Computed values

Formula & Symmetry & Theory & Volumetric mass density [g/cc] & ⟨d$_{NN}$⟩ [Å] & Unit cell dimension a [Å] & Lattice parameter b [Å] & Lattice constant c [Å] & β angle of the conventional unit cell [deg] \\
\hline
SnSSe & C2/m & PBE+D3(BJ) & 5.252 & 2.636 & 13.49 & 3.756 & 6.491 & 117.9 \\